regular As-As bond with added NH near the interface of Al2O3 on As-terminated GaAs(001), 1.0 Å below the upper Al2O3/As-terminated GaAs(001) interface (interface 1), in the GaAs by DFT (r2SCAN) (remark: one site in one model; a lower structure may be missing; the passivant doesn't stay bonded at the defect; includes a wider rearrangement of the stack; the same calculation in HSE06 missed its lab check) → Fermi level position above the GaAs VBM where the stable charge state changes between -1 and -2 0.10 eV